DFT results

With HSE06 hybrid DFT, we obtain for a pair made of a Fe atom occupying a Ga lattice site and a Ga-site vacancy in wurtzite GaN [P63mc] (lowest-energy configuration for each charge state) (remark: the spin is unsure; not checked against measurements) a hydrostatic strain-induced shift in formation energy for charge state q = 0 at ΔV/V = -1.5% of 57 meV, a hydrostatic strain-induced shift in formation energy for charge state q = 0 at ΔV/V = +1.5% of -76 meV, an E_form(ε_biax = +2%) − E_form(ε_biax = 0), (001) plane, q = 0 of -232 meV, a change in defect formation energy at -1% strain under uniaxial stress along [100] for charge state 0, most favorable orientation of 16 meV and a change in defect formation energy at +1% strain under uniaxial stress along [100] for charge state 0, most favorable orientation of -37 meV.
Calculations on a Ga dangling bond (backed by three N) near the interface of SiO2 on the polar faces of GaN (0.7 Å into the GaN from interface 1, the Ga face, (0001), of GaN against SiO2, total charge 0, reaction: among the atoms of Ga-F + H2O, a step that breaks Ga-O, Ga-F and O-H and forms Ga-O, Ga-O and F-H) with r2SCAN+rVV10 (remark: one path at one site in one model; a more direct path may be much lower; an end point may not be fully relaxed; may include a change elsewhere in the stack; not checked against measurements) yield a forward activation energy of 1.40 eV.
Calculations on the Co-B pair (Co on Cu's site and interstitial B) in Cu [Fm-3m] (108-site supercell, 4.04 Å apart, sharing 1 host neighbour, B beside 6 Cu) with r2SCAN meta-GGA (remark: not checked against measurements; the lone B has another site of nearly the same energy; a lower filling of the d orbitals may be missing) yield a binding energy (positive for attraction) of 0.003 eV.
With HSE06 on r2SCAN geometries, we obtain for an H atom (neighbours Zn at 1.75 Å (which has 3 O), In at 1.85 Å (3 O); nearest O at 2.27 and 2.63 Å) at an O vacancy with one H 2.2 Å away (charge 0; as H on metal; the missing O was bonded to 2 In and 1 Ga; the metals nearest to the vacant site are In at 1.7 Å, Ga at 1.9 Å, In at 2.9 Å, Zn at 3.2 Å and In at 3.4 Å) in amorphous mixed oxide of indium, gallium and zinc in the atomic proportions 3:1:1 (remark: a learned potential made the glass; it may ionize in a larger cell; this form is never the stable one in HSE06) a s-orbital spin population in the atom's PAW sphere of 0.062 electrons.
With r2SCAN+rVV10, we obtain for Ca-substituted Pbca Hf0.5Zr0.5O2 (antipolar orthorhombic), Ca/(all cations) = 6.25%, compensating O vacancy site fraction = 3.12% (on a (111) polar-phase template at 0% epitaxial strain, in its own energetically favored orientation, one Hf15Zr15Ca2O62 quasirandom configuration) (remark: not checked against measurements) a shortest edge length of the pseudo-cubic unit cell of 5.022 Å, an intermediate pseudocubic lattice constant of 5.107 Å and a longest edge of the pseudocubic cell of 5.259 Å.
Calculations on a Zn atom (bonded to 3 O; to 4 O without the defect; 2.36 Å from the defect) at an O vacancy holding two H (charge +2; as one H on metal and a hydroxyl; the missing O was bonded to 4 Zn; nearest metals Zn at 1.8 Å, Zn at 1.9 Å, Zn at 2.1 Å, Zn at 2.4 Å and Zn at 3.4 Å) in amorphous Ga-Zn-O with Ga:Zn = 1:2 with LAK on r2SCAN geometries (remark: such values missed their lab check; a learned potential made the glass) yield a ⁶⁷Zn NQCC (C_Q) of 47.0 MHz.
Calculations on a Ru atom occupying a Ti lattice site in tetragonal SrTiO3 [I4/mcm] (charge +1, spin 3/2, about C1 symmetry, nucleus: O with 1 Ru at 1.90 Å, 1 Ti at 2.09 Å and 2 Sr at 2.72 Å, 1.9 Å from the atom with the most spin) with HSE06 hybrid DFT (remark: some of the distortion may be the host's own) yield a p-projected spin magnetization within the atom's PAW sphere of 0.133 electrons.
With PBEsol ΔSCF on r2SCAN+rVV10 geometries, we obtain for a Cl atom (bonded to Si of the surface) of reacted WCl6 (split into Cl5W (on Co and Si) and Cl (on Si)) on clean Si-Co-Si trilayer-terminated CoSi2(111) (adsorbed at a surface density of 0.91 × 10¹⁴ per cm²) (remark: its lab check passed, but had no case like this; other products may be lower) a Cl 2p3/2 BE (vs. EF, one-point calibration to experiment) of 198.34 eV.